DFT results

Compound & Space group & Method & Result \\
\hline
AlYScN$_{3}$ & No. 156 & GW (G0W0 from PBEsol) & theoretical smallest direct gap 2.346 eV \\
MgKAs & No. 129 & DFT-HSE06 & theoretical band gap 2.03 eV \\